HSE06 on r2SCAN geometries gives an O atom (bonded to 2 In and 1 Ga; 2.38 Å from the defect) at interstitial H (charge -1; as H on metal; nearest metals Ga at 1.7 Å, In at 1.9 Å, Ga at 2.9 Å, Ga at 3.0 Å and In at 3.5 Å) in amorphous In-Ga-O with In:Ga = 1:1 (remark: such values missed their lab check; a learned potential made the glass; usually not the lowest form at this charge) a ¹⁷O quadrupolar coupling constant C_Q of 3.11 MHz.

r2SCAN + transition-state theory gives interstitial H in amorphous Sn-Zn oxide (Sn:Zn = 1:2) (mean over sites) (remark: a learned potential made the glass; not checked against measurements; in r2SCAN it would probably ionise first at some sites) a lg(k/s⁻¹) for the lowest-barrier H jump from metal to metal at 100 °C in charge state -1 of 0.6, a lg(k/s⁻¹) for the lowest-barrier H jump from metal to metal at 250 °C in charge state -1 of 4.2 and a lg(k/s⁻¹) for the lowest-barrier H jump from metal to metal at 400 °C in charge state -1 of 6.2.

PBEsol predicts that sulfur atoms randomly occupying ruthenium lattice sites in hexagonal Ru (P6_3/mmc) (6.2 per 100 lattice sites) has a density of states at the Fermi level of 0.86 states/(eV atom).

DD-PBE0 predicts that a single F-for-O substitution in a low-density model of amorphous InGaZnO4 at 5.24 g/cm³ (at an O site originally bonded to Ga at 1.86 Å, Ga at 1.88 Å, Zn at 2.04 Å) (remark: a learned potential made the glass; not checked against measurements; one site in one model; a lower form exists) has a Fermi level, counted upwards from the conduction band minimum, at which the ion takes two electrons and parts into a neutral O vacancy and a distant ion (charge +1) of 0.15 eV.

PW6B95-D3(BJ)//ωB97X-D3(BJ) gives a reaction intermediate of RuOF4 + AlI3 → RuOF3I + AlFI2 (ligand exchange, gas phase) (singlet, with both the old and the new bonds) (remark: not checked against measurements) a ΔH_298 with respect to the isolated reactants of -149.1 kJ/mol.

HISS predicts that a near-interface interstitial H atom in the HfO2-on-GaN(0001) stack (1.1 Å into the amorphous HfO2 from interface 1, the Ga face, (0001), of GaN against HfO2, bonded to 1 O at charge +1, bonded to 1 Ga + 1 Hf at charge -1, Fermi level at the VBM of GaN, against H2 molecules) (remark: one site in one model; its depth differs with its charge; not checked against measurements) has a formation energy for a defect charge of -1 of 4.47 eV.

rev-vdW-DF2 gives the band of the antisymmetric C-H stretch of CH3 bonded to two Al (the higher in wavenumber of 2 such; one mode per cell) at the reacting site after the step O-SiMe3* + Al2Me6 → O-Al2Me5* + SiMe4 (earlier: SiMe3(NMe2) binds at O-H and loses NMe2 as HNMe2) on α-cristobalite SiO2(101) with 4.9 single silanols per nm² (1.6 nm² cell) (remark: such values missed their lab check in r2SCAN+rVV10; the product may have lower forms) a harmonic wavenumber of 3052 cm⁻¹.

r2SCAN gives hexagonal Zr (P6_3/mmc) (in shear on (10-10) along [-12-10], other stresses relaxed) a strain along the plane normal under 8.8% shear of 1.2 %, a strain along the plane normal under 9.6% shear of 1.7 %, a strain along the plane normal under 10.5% shear of 2.3 % and a strain along the plane normal under 14% shear of 4.1 %.

HSE06 predicts that Al_Ge–N_Ge in Ge-I (net spin 0 μB at charge 0 and 1 μB at charge -1) (remark: one charge is never the lowest (negative U); from an extrapolated curve; such values missed their lab check) has a relaxation energy in charge state -1, from the equilibrium geometry of charge state 0 of 0.27 eV and a S (q = -1, from the q = 0 geometry) of 24.

dielectric-dependent r2SCAN hybrid on r2SCAN geometries predicts that V substituting for Si at the C-core basal-plane 90° Shockley partial in hexagonal C1 Si1 (P6_3mc) (4H polytype, Burgers vector 1/3⟨1-100⟩, line along ⟨11-20⟩, glide plane (0001), core structure: glide set, with the single-period reconstruction, one defect per 12.3 Å of line) (remark: the same calculation in r2SCAN missed its lab check in Si) has a defect–dislocation binding energy for q = 0, positive for attraction of 1.23 eV.

r2SCAN+rVV10 predicts that Er_As in monoclinic As2 Se3 (C2/m) (on the 4i site with 6 Se neighbours at a mean 2.68 Å) (remark: this charge state isn't settled) has a Bader charge on Er for defect charge state q = -2 of 1.80 e.

rev-vdW-DF2 predicts that the reaction HCl* → Cl* + H* on Ni-terminated δ-Ni2Si(100) (axes b < a < c) precovered with 5.7 Cl per nm² (1.05 nm² cell) (remark: not checked against measurements; an adsorbed state may be short-lived) has an energy change of the surface reaction, each species adsorbed on its own of -0.47 eV.

r2SCAN-D4/SMD//B3LYP-D4 gives H3O⁺-mediated Si–O bond hydrolysis in Si(OH)3–OSi(OH)3 (SiO2 cluster model) in aqueous solution (6 further explicit waters, etchant at 1 mol/L, associative path) (remark: this method missed its lab check; in ωB97M-V/SMD it lies below a neighboring minimum, so is no barrier from that side; probably too high, as the hydronium must stay beside the bond) a relative Gibbs energy of TS1 (Si-O formation, 25 °C, separated reactants taken as zero) of 51.9 kJ/mol.

LAK on r2SCAN geometries gives Zn2SnO4 (P4122) with Ti on 6.25% of the Zn sites (1.5×10²¹ cm⁻³) (periodic array of neutral dopants, site beside 6 O, at the undoped r2SCAN lattice, site symmetry 2, no spin-orbit coupling) (remark: not checked against measurements) a rigid-band Fermi level above the CBM of the pristine host at the same electron density of 1.361 eV and a D(EF) for rigid bands of the pure host at matched electron density of 2.2e+21 per eV per cm³.

r2SCAN+rVV10 predicts that the removal of one surface atom as WF4(g) on initially clean W(100) after adsorption of 5.0 F atoms per nm² (0.80 nm² cell) (remark: not checked against measurements; an upper bound; r2SCAN+rVV10's magnetism here may be an artefact) has an E_removal (easiest site found, any ligands from the surface) of 8.64 eV.

r2SCAN gives yttrium on the hafnium site in an amorphous HfO2/amorphous SiO2 stack between TiN(001) electrodes with 1.7 excess oxygen atoms per nm² (2.6 Å from the electrode's outer plane at interface 1 (with the amorphous HfO2), at a site bonded to 1 N + 6 O, 8.6×10¹³ per cm²) (remark: one site in one model; includes a wider rearrangement of the stack; only its sign was checked against measurements) a change in electron barrier height, ΔΦB,n (positive = higher EWF) of -0.07 eV.

r2SCAN+rVV10//rev-vdW-DF2 gives the reaction CH3OH* → CH2OH* + H* on Al-terminated NiAl(100) (remark: not checked against measurements) an energy change of the surface reaction, each species adsorbed on its own of -0.72 eV.

r2SCAN+rVV10//rev-vdW-DF2 predicts that the reaction Ir(C2H4)2(acac)* → Ir(C2H4)(acac)* + C2H4* on Ir(111) precovered with 7.4 O per nm² (1.61 nm² cell, acac: acetylacetonate) (remark: the same calculation in rev-vdW-DF2 missed its lab check on clean surfaces' barriers; the clean surface's value is doubtful; it binds differently on the clean surface) has an ETS(covered) − ETS(clean), both relative to the gas phase of 1.57 eV.

DD-PBE0 on HSE06 geometries predicts that Y_Al–Zr_Al in w-AlN (charge -1, spin 1, about Cs symmetry) (remark: sensitive to the k-mesh) has a spin population summed over all Al atoms of 0.31 electrons, a spin population summed over all N atoms of 0.45 electrons, a spin population summed over all Y atoms of 0.34 electrons and a spin population summed over all Zr atoms of 0.91 electrons.

r2SCAN predicts that an O atom (bonded to 4 Zn; 2.70 Å from the defect) at interstitial H (charge +1; as a hydroxyl; nearest metals Zn at 2.3 Å, Zn at 2.5 Å, Zn at 2.5 Å, Zn at 2.6 Å and Zn at 2.7 Å) in amorphous Ga-Zn oxide (Ga:Zn = 1:5) (remark: such values missed their lab check; a learned potential made the glass) has a ¹⁷O quadrupolar coupling constant C_Q of -1.09 MHz and an asymmetry parameter of the nuclear quadrupole interaction of 0.75.

r2SCAN gives an O atom (bonded to 2 Ga and 1 Zn; 2.84 Å from the defect) at an O vacancy with one H 3.8 Å away (charge -1; as H on metal; the missing O was bonded to 3 Ga; the metals nearest to the vacant site are Ga at 1.4 Å, In at 2.1 Å, Zn at 2.4 Å, Ga at 3.3 Å and Ga at 3.4 Å) in amorphous mixed oxide of indium, gallium and zinc in the atomic proportions 1:3:2 (remark: such values missed their lab check; a learned potential made the glass; metals trap two of the electrons, and in HSE06 such forms are almost never as stable as charge +1) a ¹⁷O quadrupolar coupling constant C_Q of 5.32 MHz and an asymmetry parameter of the nuclear quadrupole interaction of 0.30.

HSE06 predicts that Al_B–B_N in hexagonal BN (at the measured lattice, charge +3, spin 1/2, about Cs symmetry, nucleus: N with 4 B at 1.54 to 1.57 Å, 1.57 Å from the atom with the most spin) has a spin-up minus spin-down p occupation in the atom's PAW sphere of 0.008 electrons.

DD-RSH-CAM predicts that Ba_Bi in monoclinic Bi1 Sb1 Te3 (P2/m) (an ordered alloy) has a dNN(Ba–Te) at q = -1 of 3.32 Å and a distance of the Ba atom from the lattice site, charge -1 of 0.10 Å.

TASK on r2SCAN geometries predicts that the F-43m AlAs host with silicon incorporated at 3.12% of the arsenic lattice positions (6.8×10²⁰ cm⁻³) (periodic array of neutral dopants, at the undoped r2SCAN lattice, no spin-orbit coupling) (remark: not checked against measurements) has an Ω_cell × rms hole–dopant matrix element Mkk′ for k and k′ 0.55 Å⁻¹ apart at 0.17 eV from the band edge of 110 eV Å³.

PBEsol predicts that magnesium and tungsten co-doped GaN, rocksalt phase, at 37.5% and 12.5% of the cation sites, respectively (stress-free, one quasi-random Ga24Mg18W6N48 cell) (remark: the same calculation in HSE06 missed its lab check) has a computed bandgap energy (counting any defect levels) of 1.30 eV.

HSE06-D3(BJ)//r2SCAN+rVV10 predicts that the etch reaction CdF2(s) + 2 Hacac(g) → Cd(acac)2(g) + 2 HF(g) of solid CdF2 (Fm-3m) (remark: only r2SCAN+rVV10 has a lab check's verdict) has a ΔE_overall per atom removed of 2.11 eV.

rev-vdW-DF2 predicts that cyclo[CH(SiH)CHCHCHCH] adsorbed on Mo/Si-terminated tetragonal MoSi2(110) (remark: this method missed its lab check) has a formation energy E_f with respect to gaseous SiH4, CH4 and H2 of 4.03 eV.

DD-PBE0 on HSE06 geometries predicts that Ni_Al in corundum (Al2O3) (charge 0, spin 1/2, about C1 symmetry, nucleus: O with 3 Al at 1.84 to 1.94 Å and 1 Ni at 1.94 Å, 1.94 Å from the atom with the most spin) (remark: the sign means little, as η is near 1) has a CQ(¹⁷O) of -3.22 MHz.

r2SCAN predicts that an O atom (bonded to 1 Ga and 3 Zn; 3.96 Å from the defect) at interstitial H (charge -1; as H on metal; nearest metals Zn at 1.6 Å, Zn at 1.8 Å, Zn at 2.6 Å, Ga at 2.9 Å and Ga at 3.4 Å) in amorphous mixed oxide of indium, gallium and zinc in the atomic proportions 1:3:6 (remark: such values missed their lab check; a learned potential made the glass; usually not the lowest form at this charge; includes a lasting rearrangement of the glass) has a ¹⁷O quadrupolar coupling constant C_Q of -2.84 MHz and an asymmetry parameter of the nuclear quadrupole interaction of 0.87.

r2SCAN+rVV10 gives a free-standing (-111) film of 6 cation layers cut from monoclinic (P21/c) ZrO2 (bare, doped with 1 La for Zr and 1 F for O per 44 Å² cell, dopants in the middle layers) (remark: not checked against measurements; the k-mesh can miss a band edge) an ionization potential (IP) at the face with the higher vacuum level of 6.83 eV, an ionization potential (IP) at the face with the lower vacuum level of 6.45 eV, an electron affinity χ on the side with the higher vacuum level of 3.28 eV, a χ (surface with lower E_vac) of 2.91 eV and a computed bandgap energy (counting any surface states) of 3.55 eV.

transition-state theory on r2SCAN+rVV10 predicts that the reaction Si-O + HBr → Si-Br + H-O of one molecule with one Si-O bond in Si36O75H6 model of amorphous SiO2 with a 1:6 OH-to-Si ratio (at one 1.63 Å bond picked for a low transition state, with the attacked Si bonded to 4 O, and the leaving O to 2 Si at an angle of 136° to the bond) (remark: not checked against measurements; the glass is a bond-switching model; rough, as the saddle's unstable mode wasn't resolved; no tunnelling or back reaction) has a base-10 logarithm of the ZPE-inclusive rate prefactor in s⁻¹ at 25 °C of 11.8, an intrinsic rate constant at 400 °C with the molecule in place at the bond (log10 of the value in s⁻¹) of 4.9, a log₁₀ of the pseudo-first-order rate constant per bond in s⁻¹, in equilibrium with gas at 1 bar and 400 °C of -0.6, a base-10 logarithm of the ZPE-inclusive rate prefactor in s⁻¹ at 400 °C of 11.8, an intrinsic rate constant at 900 °C with the molecule in place at the bond (log10 of the value in s⁻¹) of 7.8 and a log₁₀ of the pseudo-first-order rate constant per bond in s⁻¹, in equilibrium with gas at 1 bar and 900 °C of 1.8.

DD-RSH-CAM gives Sn_Sb in tetragonal Al1 Ga1 Sb2 (P-4m2) (an ordered alloy) a dNN(Sn–Al) at q = 0 of 2.62 Å and a distance of the Sn atom from the lattice site, charge 0 of 0.06 Å.